1. CuInS2 (copper indium sulfide) in P63/mmc, (11-20)-oriented surface, 3.9 Å film: DFT-PBE surface energy per unit area 0.09 J m-2
2. BaPtSi3 in I4mm, (100) surface, 8.8 Å film: DFT-r2SCAN surface energy per unit area 0.86 J m-2
3. delafossite copper indium oxide, (10-10)-oriented surface, 5.8 Å film: r²SCAN+D3(BJ) (remark: doubtful: it includes the strain energy of another functional's geometry) surface energy per unit area 1.63 J m-2
4. As2 Ru2 Sr1 in I4/mmm, (100)-oriented surface, 6.2 Å film: DFT-PBE (remark: doubtful: it includes the strain energy of another functional's geometry) surface energy per unit area 1.33 J m-2
5. FeB-type hafnium monosilicide, (001)-oriented surface, 5.2 Å film: CHGNet 0.3.0 (machine-learned potential) surface energy per unit area 1.42 J m-2
6. quartz (silica) in P3221, (0001)-oriented surface, 12.7 Å film: SevenNet-l3i5 (machine-learned potential) surface energy per unit area 2.18 J m-2; vs experiment: SiO2 (quartz, P3121): mean surface energy = 0.78 J/m² (powder)
7. K2 Pt1 Si2 in P-3m1, (11-20)-oriented surface, 11.5 Å film: SCAN (remark: doubtful: it includes the strain energy of another functional's geometry) surface energy per unit area 0.19 J m-2
8. CsCl-type rubidium bromide in Pm-3m, (110)-oriented surface, 8.6 Å film: PET-OMat-S+D3(BJ) (machine-learned potential) surface energy per unit area 0.26 J m-2
9. Co1 Mn2 O3 in Immm, (001)-oriented surface, 4.5 Å film: rigid-ion Morse (force field) surface energy per unit area 1.75 J m-2
10. Mg1 O2 Zn1 in Cm, (010)-oriented surface, 8.3 Å film: optB88-vdW (remark: doubtful: it includes the strain energy of another functional's geometry) surface energy per unit area 1.51 J m-2
11. Fe1 Ge2 La1 Mn1 in I-4m2, (100)-oriented surface, 6.2 Å film: MACE-MPA-0 (machine-learned potential) surface energy per unit area 1.32 J m-2
12. Co1 Pt1 in R-3m, (11-20)-oriented surface, 9.3 Å film: PET-OMat-S (machine-learned potential) surface energy per unit area 2.16 J m-2
13. rock salt indium phosphide in Fm-3m, (001)-oriented surface, 16.4 Å film: LDA (VWN) (remark: doubtful: it includes the strain energy of another functional's geometry) surface energy per unit area 0.59 J m-2; vs experiment: InP (F-43m): surface energy = 0.86 J/m² ((110) face, fracture surface energy)
14. Mg1 Se2 Zn1 in R3m, (11-20)-oriented surface, 6.1 Å film: PBEsol+D3 surface energy per unit area 0.72 J m-2
15. FeGa3 (iron trigallide) in P42/mnm, (001)-oriented surface, 16.2 Å film: SCAN (remark: doubtful: it includes the strain energy of another functional's geometry) surface energy per unit area 1.74 J m-2
16. Al1 In1 Sb2 in R3m, (11-20)-oriented surface, 4.5 Å film: MS2 (remark: doubtful: it includes the strain energy of another functional's geometry) surface energy per unit area 0.47 J m-2
17. Br1 Cu1 H1 Li1 in R3m, (11-20)-oriented surface, 5.6 Å film: PET-OMat-S (machine-learned potential) surface energy per unit area 0.10 J m-2
18. Ru2 Ta1 Ti1 in P4/mmm, (110)-oriented surface, 4.3 Å film: PET-OMat-S (machine-learned potential) surface energy per unit area 2.20 J m-2
19. HfZrO4 (HZO) in Pmmn, (100)-oriented surface, 7.1 Å film: DFT-r2SCAN (remark: doubtful: it includes the strain energy of another functional's geometry) surface energy per unit area 1.26 J m-2
20. Ge1 Sb2 Sn1 Te5 in Cm, (010)-oriented surface, 9.2 Å film: r²SCAN+rVV10 (remark: doubtful: it includes the strain energy of another functional's geometry) surface energy per unit area 0.36 J m-2
21. Nb2VN3 in Pmn21, (100) surface, 8.7 Å film: DFT-PBEsol (remark: doubtful: it includes the strain energy of another functional's geometry) surface energy per unit area 3.28 J m-2
22. CuInSSe in P3m1, (11-20) surface, 6.0 Å film: PET-OMAD-S (machine-learned potential) surface energy per unit area 0.33 J m-2
23. As2 Ga2 In1 Sb1 in P3m1, (11-20)-oriented surface, 8.4 Å film: DFT (LDA) surface energy per unit area 0.63 J m-2
24. As4 Ga5 P1 in R3m, (11-20)-oriented surface, 4.0 Å film: PET-MAD-S 1.6 (machine-learned potential) surface energy per unit area 0.58 J m-2
25. Bi1 Na1 S1 Se1 in R3m, (11-20)-oriented surface, 8.2 Å film: PBE+D3(BJ) (remark: doubtful: it includes the strain energy of another functional's geometry) surface energy per unit area 0.61 J m-2
26. Co3Si2 in P-6m2, (11-20) surface, 5.6 Å film: DFT-PBEsol surface energy per unit area 2.16 J m-2
27. monoclinic Nb6C5, (110)-oriented surface, 4.5 Å film: PET-OMAD-S (machine-learned potential) surface energy per unit area 2.85 J m-2
28. CuS2 (copper disulfide) in Pa-3, (001)-oriented surface, 5.8 Å film: SevenNet-l3i5 (machine-learned potential) surface energy per unit area 0.12 J m-2
29. gamma-CuI in F-43m, (110) surface, 19.0 Å film: r²SCAN+SOC (remark: doubtful: it includes the strain energy of another functional's geometry) surface energy per unit area 0.14 J m-2
30. wurtzite AlAs in P63mc, (11-20) surface, 16.0 Å film: PET-MAD-S 1.6 (machine-learned potential) surface energy per unit area 0.76 J m-2
31. CoAs2 in P21/c, (010) surface, 11.6 Å film: PET-OMat-S (machine-learned potential) surface energy per unit area 1.08 J m-2
32. Bi2 Ge1 Se2 Te2 in R-3m, (10-11)-oriented surface, 10.7 Å film: DFT-r2SCAN (remark: doubtful: it includes the strain energy of another functional's geometry) surface energy per unit area 0.09 J m-2